Calculated properties

We ran r²SCAN+rVV10 on a Cl atom (bonded to Si) of intact adsorbed Si(nPr)Cl3 on hydroxylated anatase TiO2(001) slab with 4.7 terminally bound OH per nm² of surface (coverage = 0.78/nm2) (remark: the real surface's full reconstruction is left out) and found that its chlorine–silicon bond length is 2.05 angstrom and its vertical distance above the highest heavy atom of the adsorbate-free surface is 2.1 angstrom.
We ran r²SCAN+rVV10 on a Cl atom (bonded to Si and Co of the surface) of reacted WOCl4 (split into Cl2OW (on Co and Si), Cl (on Si) and Cl (on Co and Si)) on CoSi2(111) (bare, Si-Co-Si termination) (coverage = 0.91/nm2) (remark: other products may be lower) and found that its interatomic distance of the Cl-Si bond (adsorbate to substrate) is 2.20 angstrom, its interatomic distance of the Cl-Co bond (adsorbate to substrate) is 2.36 angstrom and its vertical distance above the highest heavy atom of the adsorbate-free surface is 1.7 angstrom.